First-principles data

A freestanding sheet of Bi$_2$STe$_2$ (R$\bar{3}$m) (1-layer) was studied in HSE06@PBE, where its E$_{vac}$ − E$_{CBM}$ equals 4.2 eV.
As$_3$GaIn$_2$(11$\bar{2}$0) (P3m1) (8.5 Å thick layer) was studied in PBE, where its E$_{vac}$ − E$_{CBM}$ equals 4.1 eV.
Within HSEsol, Al$_2$NP(11$\bar{2}$0) (P3m1) (3.5 Å thick layer) is found to have an E$_{vac}$ − E$_{CBM}$ of 2.9 eV.
Within r²SCAN, the (11-20) surface of In2AsP (P3m1) (4.2 Å film) is found to have a calculated direct band gap of 2.184 eV.